{"compound": "P42/nmc tetragonal Hf₀.₅Zr₀.₅O₂:N (3.12% of anion sites) with charge-compensating V_O (1.56% of O sites)", "system": "epitaxially strained to the (111) plane of the polar phase at +2% biaxial strain, in its own lowest-energy orientation, single Hf₁₆Zr₁₆O₆₁N₂ SQS", "method": "r2SCAN+rVV10", "remark": "the tetragonal cell is distorted, and is tetragonal only on average", "mean atomic charge of Hf from Bader analysis [e]": 2.72, "mean atomic charge of Zr from Bader analysis [e]": 2.68, "mean atomic charge of O from Bader analysis [e]": -1.36, "mean atomic charge of N from Bader analysis [e]": -1.77}
{"compound": "antipolar Hf₀.₅Zr₀.₅O₂, orthorhombic, SG 61 (Pbca)", "system": "epitaxially strained to the (101) plane of the polar phase at +3% biaxial strain, in its own lowest-energy orientation, single Hf₁₆Zr₁₆O₆₄ SQS", "method": "r2SCAN+rVV10", "mean atomic charge of Hf from Bader analysis [e]": 2.73, "mean atomic charge of Zr from Bader analysis [e]": 2.69, "mean atomic charge of O from Bader analysis [e]": -1.36}
{"compound": "vacancy-compensated Sr-doped Hf₀.₇₅Zr₀.₂₅O₂ (monoclinic, P21/c) with 6.25% Sr on cation sites and 3.12% vacancies on O sites", "system": "unstressed, disorder represented by a single Hf₂₃Zr₇Sr₂O₆₂ quasirandom cell", "method": "r2SCAN+rVV10", "mean atomic charge of Hf from Bader analysis [e]": 2.71}